HSE06 + Boltzmann transport with a constant mean free path run on tetragonal YAu2Si2 (yttrium gold silicide) in I4/mmm, r2SCAN structure (remark: the same calculation in r2SCAN missed its lab check) finished: 1/(e·abs(mean RH)) at 295 K = 1.66 ×10²² cm⁻³, 295 K Hall mobility per nm of MFP = 2.09 cm²/(V s)
r2SCAN + Boltzmann transport with a constant mean free path run on Zr5InPb3 in P63/mcm, r2SCAN structure (remark: this method missed its lab check; the bands' parts of the mean Hall coefficient nearly cancel, so unequal scattering could change even its sign; so anisotropic that a polycrystal's value can lie far from the mean) finished: 1/(e·abs(mean RH)) at 295 K = 2.15 ×10²² cm⁻³, 295 K Hall mobility per nm of MFP = 1.18 cm²/(V s)
PBEsol + Boltzmann transport with a constant mean free path run on HfIr3 in Pm-3m, r2SCAN structure (remark: the same calculation in r2SCAN missed its lab check) finished: 1/(e·abs(mean RH)) at 295 K = 3.71 ×10²² cm⁻³, 295 K Hall mobility per nm of MFP = 2.12 cm²/(V s)
PBEsol + Boltzmann transport with a constant mean free path run on orthorhombic ScPdSi (scandium palladium silicide) in Pnma, r2SCAN structure, axes b < a < c (remark: the same calculation in r2SCAN missed its lab check; so anisotropic that a polycrystal's value can lie far from the mean) finished: 1/(e·abs(mean RH)) at 295 K = 3.27 ×10²² cm⁻³, 295 K Hall mobility per nm of MFP = 1.07 cm²/(V s)
r2SCAN + Boltzmann transport with a constant mean free path run on δ-WC, r2SCAN structure (remark: this method missed its lab check) finished: 1/(e·abs(mean RH)) at 295 K = 0.585 ×10²² cm⁻³, 295 K Hall mobility per nm of MFP = 3.80 cm²/(V s)
PBEsol + Boltzmann transport with a constant mean free path run on LaRh3 in P63/mmc, r2SCAN structure (remark: the same calculation in r2SCAN missed its lab check) finished: 1/(e·abs(mean RH)) at 295 K = 8.37 ×10²² cm⁻³, 295 K Hall mobility per nm of MFP = 0.560 cm²/(V s)
HSE06 + Boltzmann transport with a constant mean free path run on orthorhombic intermetallic LuZn2 in Imma, r2SCAN structure, axes a < b < c (remark: the same calculation in r2SCAN missed its lab check) finished: 1/(e·abs(mean RH)) at 295 K = 4.96 ×10²² cm⁻³, 295 K Hall mobility per nm of MFP = 0.888 cm²/(V s)
r2SCAN+SOC + Boltzmann transport with a constant mean free path run on orthorhombic intermetallic SrPtIn2 in Cmcm, r2SCAN structure, axes a < c < b (remark: the same calculation in r2SCAN missed its lab check) finished: 1/(e·abs(mean RH)) at 295 K = 3.46 ×10²² cm⁻³, 295 K Hall mobility per nm of MFP = 0.884 cm²/(V s)
PBEsol + Boltzmann transport with a constant mean free path run on RbIn4 in I4/mmm, r2SCAN structure (remark: the same calculation in r2SCAN missed its lab check; so anisotropic that a polycrystal's value can lie far from the mean) finished: 1/(e·abs(mean RH)) at 295 K = 1.87 ×10²² cm⁻³, 295 K Hall mobility per nm of MFP = 1.61 cm²/(V s)
r2SCAN+SOC + Boltzmann transport with a constant mean free path run on CaNiIn2 in Cmcm, r2SCAN structure, axes a < c < b (remark: the same calculation in r2SCAN missed its lab check) finished: 1/(e·abs(mean RH)) at 295 K = 12.6 ×10²² cm⁻³, 295 K Hall mobility per nm of MFP = 0.332 cm²/(V s)
r2SCAN+SOC + Boltzmann transport with a constant mean free path run on Cu2GeS3 in Imm2, r2SCAN structure, axes a < c < b (remark: the same calculation in r2SCAN missed its lab check; its Fermi surface is small, so slight doping could change this greatly; it has a gap, or nearly one, in some functional, so may be no metal; so anisotropic that a polycrystal's value can lie far from the mean) finished: 1/(e·abs(mean RH)) at 295 K = 0.00929 ×10²² cm⁻³, 295 K Hall mobility per nm of MFP = 10.2 cm²/(V s)
r2SCAN+SOC + Boltzmann transport with a constant mean free path run on hexagonal intermetallic YZn5 in P6/mmm, r2SCAN structure (remark: the same calculation in r2SCAN missed its lab check) finished: 1/(e·abs(mean RH)) at 295 K = 3.07 ×10²² cm⁻³, 295 K Hall mobility per nm of MFP = 1.46 cm²/(V s)
r2SCAN + Boltzmann transport with a constant mean free path run on orthorhombic intermetallic Ca2Pd2Ag in Immm, r2SCAN structure, axes a < b < c (remark: this method missed its lab check) finished: 1/(e·abs(mean RH)) at 295 K = 1.96 ×10²² cm⁻³, 295 K Hall mobility per nm of MFP = 1.84 cm²/(V s)
LAK + Boltzmann transport with a constant mean free path run on Ti5Al2C3 in R-3m, r2SCAN structure (remark: the same calculation in r2SCAN missed its lab check; so anisotropic that a polycrystal's value can lie far from the mean) finished: 1/(e·abs(mean RH)) at 295 K = 4.45 ×10²² cm⁻³, 295 K Hall mobility per nm of MFP = 0.746 cm²/(V s)
r2SCAN + Boltzmann transport with a constant mean free path run on cubic intermetallic LiMgPdSn in F-43m, r2SCAN structure (remark: this method missed its lab check) finished: 1/(e·abs(mean RH)) at 295 K = 2.46 ×10²² cm⁻³, 295 K Hall mobility per nm of MFP = 2.11 cm²/(V s)
HSE06 + Boltzmann transport with a constant mean free path run on cubic LuB12 (lutetium boride) in Fm-3m, r2SCAN structure (remark: the same calculation in r2SCAN missed its lab check) finished: 1/(e·abs(mean RH)) at 295 K = 1.34 ×10²² cm⁻³, 295 K Hall mobility per nm of MFP = 2.53 cm²/(V s)